{"formula": "hydroxylated monoclinic HfO2(-111), with 2.3 terminal OH and 2.3 bridging OH per nm²", "case": "surface O atom (bonded to H and Hf, and to Fe of the adsorbate; accepting an H bond from O; 0.1 Å above the adsorbate-free surface's top heavy atom) beside the adsorbed product of the step Fe(CO)5 → Fe(CO)4* + CO, coverage 0.76 per nm²", "xc": "r2SCAN ΔSCF on r2SCAN+rVV10 geometries", "remark": "its lab check passed, but had no case like this; the product may have lower forms; less sure, as electrons probably drifted into a level that the hole pulls down", "BE(O 1s) relative to E_vac of the surface prior to adsorption (single-line experimental calibration) [eV]": 536.77, "O 1s chemical shift referenced to the substrate's own O 1s line [eV]": 1.56, "final-state contribution to the O 1s core-level shift relative to the substrate peak [eV]": 0.73}
{"formula": "the transition state of the gas-phase protolysis HfI4 + (CH3)3CNH2 → Hf((CH3)3CNH)I3 + HI", "case": "singlet path", "xc": "ωB97X-D3(BJ)", "incipient H–I bond distance [Å]": 1.66, "MBO of the forming H–I bond": 0.82}
{"formula": "amorphous mixed oxide of indium, gallium and zinc in the atomic proportions 1:1:4", "case": "Zn atom (bonded to 4 O; 3.74 Å from the defect) at an O vacancy (charge 0; the missing O was bonded to 4 Zn; nearest metals Zn at 1.6 Å, Zn at 1.7 Å, Zn at 1.8 Å, Zn at 1.8 Å and Ga at 3.5 Å)", "xc": "HSE06 on r2SCAN geometries", "remark": "such values missed their lab check; a learned potential made the glass", "QCC C_Q for Zn-67 [MHz]": -16.9}
{"formula": "B4 zinc oxide", "case": "Cr_Zn center, defect conc. 1E20/cm3, q = +1, 3 unpaired e⁻, excl. free-carrier scattering", "xc": "r2SCAN + T-matrix and Boltzmann transport", "remark": "this method missed its lab check on dopants that give free carriers; the defect's scattering is probably a little low; leaves out scattering by the defect's spin or reorientation", "mean phonon-defect scattering rate at 1.5 THz (force-constant perturbation only) [ns⁻¹]": 10, "mean phonon-defect scattering rate at 2 THz (force-constant perturbation only) [ns⁻¹]": 38, "mean phonon-defect scattering rate at 3 THz (force-constant perturbation only) [ns⁻¹]": 28, "mean phonon-defect scattering rate at 4 THz (force-constant perturbation only) [ns⁻¹]": 19}
{"formula": "NbN (niobium nitride)", "sg": "P-6m2, no. 187", "case": "gold hopping between interstitial positions", "xc": "r2SCAN", "remark": "not checked against measurements", "Em in the (001) plane [eV]": 2.36, "barrier to long-range 3D migration [eV]": 3.26, "formation energy of the highest transition state for Au migration, referenced to bulk Au [eV]": 15.57, "ΔE (true interstitial − most stable form, on a host atom's site) [eV]": 1.30, "migration barrier for purely interstitial diffusion, without occupying a host lattice site [eV]": 1.96}
{"formula": "OH/H-terminated Si(100)-(2×1) (one of each per dimer, all OH on the same side of the dimer row)", "case": "band of the Hf-Cl stretch of Cl bonded to Hf (3 modes per cell) at the reacting site before the step O-H* + O-HfCl3* → (O)2HfCl2* + HCl (earlier: HfCl4 binds at O-H and loses Cl as HCl), in-plane cell area of 1.2 nm²", "xc": "PBEsol", "intensity-weighted ⟨ν̃_harm⟩ [1/cm]": 362}
{"formula": "Pd(111) with adsorbed GeH4 and no other surface species or termination layer", "case": "coverage 0.95 per nm², reacted: split into GeH (on Pd) and 3 × H (on Pd), 3 Ge-H bonds opened", "xc": "r2SCAN+rVV10", "shortest bond from adsorbate Ge to surface Pd [Å]": 2.34, "shortest bond from adsorbate H to surface Pd [Å]": 1.78}
{"formula": "Ti2AlC", "sg": "P6_3/mmc, no. 194", "case": "MAX-phase structure under uniaxial tensile stress along [2-1-10], lateral and shear stresses relaxed to zero", "xc": "r2SCAN", "volumetric strain at a tensile strain of 15% [%]": 9.1, "volumetric strain at a tensile strain of 17.5% [%]": 10.4, "volumetric strain at a tensile strain of 20% [%]": 11.1, "volumetric strain at a tensile strain of 21.2% [%]": 10.9, "volumetric strain at a tensile strain of 22.5% [%]": 8.5}